Simulation summary

BaHf2O5 (C2/m), Pb substituting for Ba (12-fold site), 1 in 6 by PET-MAD-S 1.6 (machine-learned potential) => energy of substitution 4.56 eV
Cu2RhSe4 (P2/m), chlorine-for-selenium substitution (next to 2 Cu and 2 Rh), 1 in 16 by PET-OMAD-S (machine-learned potential) => energy of substitution -0.22 eV